compound  system  method  remark  result
a-InGaZnO4 (cooling rate 270 K/ps)  O atom (bonded to 2 In and 2 Ga at 1.85 to 2.49 Å), non-defective cell, melt-quench realization 5  r2SCAN with semicore states  such values missed their lab check; a learned potential made the glass  ¹⁷O quadrupolar coupling constant C_Q 3.26 MHz
amorphous Ga-Zn oxide (Ga:Zn = 1:2)  O atom (bonded to 1 Ga and 3 Zn; 3.86 Å from the defect) at interstitial H (charge +1; as a hydroxyl; nearest metals Zn at 2.3 Å, Ga at 2.4 Å, Ga at 2.8 Å, Zn at 3.0 Å and Zn at 3.1 Å)  HSE06 on r2SCAN geometries  such values missed their lab check; a learned potential made the glass; includes a lasting rearrangement of the glass  ¹⁷O quadrupolar coupling constant C_Q -1.94 MHz
amorphous InGaZnO_x (In/Ga/Zn molar ratio 4/1/1)  O atom (bonded to 3 In and 1 Zn at 1.87 to 2.44 Å), non-defective cell, melt-quench realization 1  r²SCAN  such values missed their lab check; a learned potential made the glass  ¹⁷O quadrupolar coupling constant C_Q 2.59 MHz; quadrupolar asymmetry parameter η_Q 0.54
amorphous In-Ga-Zn oxide (In:Ga:Zn = 2:2:1)  O atom (bonded to 3 In and 1 Zn at 2.09 to 2.15 Å), defect-free, quenched sample 2  r²SCAN  such values missed their lab check; a learned potential made the glass  ¹⁷O quadrupolar coupling constant C_Q -1.90 MHz; quadrupolar asymmetry parameter η_Q 0.35